rev-vdW-DF2 predicts that subsurface H_i in Mo(100) (hydrogen overlayer of 10.1 atoms/nm² (8 per cell), most loosely bound atom at its most stable interstitial site within a depth of 2.15 Å, others left adsorbed) (remark: this method missed its lab check on pure metals) has an energy relative to H on the surface of 0.98 eV.

BEEF-vdW on rescaled rev-vdW-DF2 geometries gives hexagonal MoSi2(10-11), Si termination, with H in a subsurface interstitial site (least strongly bound atom of the H adlayer (9.8 nm⁻², 7 per cell), lowest-energy site at a depth of 2.15 to 4.3 Å, other adatoms remaining on the surface) (remark: the same calculation in rev-vdW-DF2 missed its lab check on pure metals) an energy relative to H on the surface of 1.35 eV.

RPBE on rescaled rev-vdW-DF2 geometries gives N-terminated ε-TaN(10-11) slab with H in a subsurface interstitial position (hydrogen overlayer of 9.5 atoms/nm² (8 per cell), most loosely bound atom at its most stable interstitial site within a depth of 2.15 Å, others left adsorbed) (remark: the same calculation in rev-vdW-DF2 missed its lab check on pure metals) an energy relative to H on the surface of 0.91 eV.